DFT results

F1 O7 Ru1 Ta2 (Cmmm), evaluated at temperature T = 600 K / r2SCAN meta-GGA / median mean free path of heat carriers 11 nm / median group velocity of heat-carrying phonons 3.7 km s⁻¹ / median heat-carrier lifetime 2.2 ps
Ba3ZrF10 (Cmcm), at 300 K / r2SCAN meta-GGA / median mean free path of heat carriers 2.2 nm / median group velocity of heat-carrying phonons 2.0 km s⁻¹ / median heat-carrier lifetime 1.6 ps
Ni1 Pd1 S4 (C2/c), evaluated at temperature T = 300 K / r2SCAN+rVV10 / median mean free path of heat carriers 36 nm / median group velocity of heat-carrying phonons 3.5 km s⁻¹ / median heat-carrier lifetime 9.7 ps
As4 Be2 Ge1 Si1 (I4̄), evaluated at temperature T = 300 K / r2SCAN meta-GGA / median mean free path of heat carriers 410 nm / median group velocity of heat-carrying phonons 3.0 km s⁻¹ / median heat-carrier lifetime 110 ps
As1 Cr1 Te1 (P2₁3), evaluated at temperature T = 300 K / r2SCAN meta-GGA / median mean free path of heat carriers 140 nm / median group velocity of heat-carrying phonons 2.4 km s⁻¹ / median heat-carrier lifetime 57 ps
BaTm2NiO5 (Immm), at 300 K / r2SCAN+U / median mean free path of heat carriers 12 nm / median group velocity of heat-carrying phonons 2.7 km s⁻¹ / median heat-carrier lifetime 4.5 ps
Ba3 Hf2 O5 S2 (I4/mmm), evaluated at temperature T = 600 K / r2SCAN meta-GGA / median mean free path of heat carriers 8.5 nm / median group velocity of heat-carrying phonons 2.4 km s⁻¹ / median heat-carrier lifetime 3.3 ps
2H-molybdenum(IV) telluride (P6₃/mmc), evaluated at temperature T = 300 K / r2SCAN+rVV10 / median mean free path of heat carriers 100 nm / median group velocity of heat-carrying phonons 2.2 km s⁻¹ / median heat-carrier lifetime 35 ps